Calculated properties

compound  system  functional  remark  result
m-HfO2(-111) surface with mixed hydroxylation, 2.3 bridging and 2.3 terminal OH per nm²  reaction O-H* + SiCl4 → O-SiCl3* + HCl (first ligand exchange), 1.31 nm² simulation cell  HSE06-D3(BJ)//r2SCAN+rVV10  not checked against measurements  E(separated products) − E(separated reactants) -1.54 eV; reaction energy ΔE, separated reactants → adsorbed products (before desorption) -1.92 eV; E_des of the gaseous product 0.39 eV
non-crystalline Al2O3 with 7.2 surface OH groups per square nanometer  reaction [C2H2N3]H* + MoCl5 → [C2H2N3]MoCl4* + HCl at a full inhibitor layer of 1,2,4-triazole (bound by triazole + OH* → C2H2N3* + H2O; 2.7 per nm²), less one molecule per cell,, 1.11 nm² periodic slab model  optB88-vdW//r2SCAN+rVV10  not checked against measurements; one patch of a glass that a learned potential made; the slab has a lower form  E(separated products) − E(separated reactants) 0.88 eV
bond scission in adsorbed Si3H8 yielding SiH3SiHSiH3* + H* on the Si/Ti-terminated (131) plane of the C54 polymorph of TiSi2 (Miller indices for a < b < c)  -  RPBE//rev-vdW-DF2  not checked against measurements  ΔrE for separately adsorbed species -0.61 eV
the reaction H2O* + F* → HF* + OH* on Al-terminated θ-CuAl2(001)  -  rev-vdW-DF2  not checked against measurements  ΔrE for separately adsorbed species 0.65 eV